Computed values

Within DFT (PBEsol), Rb2Na2Pb4SbAs3 (Cm, monoclinic) (ε_biax = +2% in the (001) plane) is found to have an energy relative to the unstrained structure of 3.298 meV/atom and a mean in-plane stress σ∥ (positive = tensile) of 0.787 GPa. MgZnSSe (Pm, monoclinic) (ε_biax = -1.6% in the (001) plane) was studied in DFT-LDA, where its energy relative to the unstrained structure equals 4.105 meV/atom and its mean in-plane stress σ∥ (positive = tensile) equals -1.848 GPa. A15 Zr3Au (+3% (111) biaxial strain, out-of-plane dimension fixed) was studied in r2SCAN meta-GGA (remark: doubtful), where its energy relative to the unstrained structure equals 29.06 meV/atom. Within PET-MAD-S 1.6+D3(BJ) (machine-learned potential), trigonal selenium (P3_121, trigonal) (shear strain of +0.75% between the [0001] and [1-100] directions) is found to have an energy relative to the unstrained structure of 0.070 meV/atom and a tangential stress of 0.113 GPa. Cr3GaC2 (P6_3/mmc, hexagonal) (ε_[11-20] = -0.5%, uniaxial) was studied in PET-OMat-S (machine-learned potential), where its energy relative to the unstrained structure equals 0.203 meV/atom and its uniaxial stress σ (positive in tension) equals -1.299 GPa. Within rigid-ion Morse (force field), BaZnO2 (barium zincate) (P3_121, trigonal) (ε_biax = -2.4% in the (10-10) plane) is found to have an energy relative to the unstrained structure of 6.221 meV/atom and a mean in-plane stress σ∥ (positive = tensile) of -2.414 GPa. VZrCN (R3m) (+1% uniaxial strain along [0001]) was studied in SevenNet-l3i5 (machine-learned potential), where its energy relative to the unstrained structure equals 1.201 meV/atom and its uniaxial stress σ (positive in tension) equals 3.592 GPa. Within N12, Hg4SSe2Te (R3m, rhombohedral) (ε_biax = -1.5% in the (10-10) plane) is found to have an energy relative to the unstrained structure of 2.782 meV/atom and a mean in-plane stress σ∥ (positive = tensile) of -0.978 GPa. Within CHGNet 0.3.0 (machine-learned potential), Ba2LaIrO6 (C2/m, monoclinic) (ε_biax = +0.5% in the (001) plane) is found to have an energy relative to the unstrained structure of -0.001 meV/atom and a mean in-plane stress σ∥ (positive = tensile) of 0.164 GPa. Sr2SnH8 (C2/m) (+2% biaxial strain in the (001) plane, other dimensions held) was studied in DFT (PBEsol), where its energy relative to the unstrained structure equals 1.774 meV/atom and its mean in-plane stress σ∥ (positive = tensile) equals 1.342 GPa. Within PET-OMAD-S (machine-learned potential), Ca4HfPtO8 (P2/m, monoclinic) (-4.5% (010) biaxial strain, out-of-plane dimension fixed) is found to have an energy relative to the unstrained structure of 52.67 meV/atom and a mean in-plane stress σ∥ (positive = tensile) of -16.45 GPa. Within r2SCAN meta-GGA, Cs3Rb3Bi2 (P3m1, trigonal) (ε_biax = +1.6% in the (0001) plane) is found to have an energy relative to the unstrained structure of 1.897 meV/atom and a mean in-plane stress σ∥ (positive = tensile) of 0.354 GPa. FeCo3Al2 (P4/mmm, tetragonal) (+1% axial strain along [001] at fixed cross-section) was studied in WC, where its energy relative to the unstrained structure equals 0.820 meV/atom and its uniaxial stress σ (positive in tension) equals 2.805 GPa. Within r2SCAN+D3(BJ), In3GaTeSe2S (P2/m) (+1.5% shear strain between [100] and [010]) is found to have an energy relative to the unstrained structure of 0.499 meV/atom and a tangential stress of 0.372 GPa. Within SevenNet-0+D3(BJ) (machine-learned potential), Rb2SrCaAsP (Pm, monoclinic) (ε_[100] = +1.5%, uniaxial) is found to have an energy relative to the unstrained structure of 0.398 meV/atom and a uniaxial stress σ (positive in tension) of 0.223 GPa. Within SevenNet-l3i5 (machine-learned potential), Rb2MoOCl5 (I4mm, tetragonal) (+2% (110) biaxial strain, out-of-plane dimension fixed) is found to have an energy relative to the unstrained structure of 1.781 meV/atom and a mean in-plane stress σ∥ (positive = tensile) of 0.451 GPa.